First-principles data

Q: What does HSE06 give for Cd2GaBiO6 in R3?
A: The density is 8.217 g/cm³, the mean distance to the nearest neighbour is 2.052 Å, the lattice constant a is 5.489 Å, the lattice constant c is 13.93 Å and the mean distance from the Ga site to its 6 nearest neighbours is 2.013 Å.

Task: estimate the HSE06 result for AlBN₂ in No. 6 ((100)-plane biaxial strain: +3.6%).
Answer: calculated band gap 2.69 eV

Task: estimate the optB88-vdW result for Ag₂FeBr₄ in No. 65.
Answer: density of states within about 0.4 eV of the Fermi level 0.427 states/eV per atom, spin polarisation near the Fermi level -97.26 % and largest spin moment on one atom 3.503 μB

Task: estimate the EV93 result for Li₂BaGeSe₂S₂ in No. 42.
Answer: calculated smallest direct gap 2.338 eV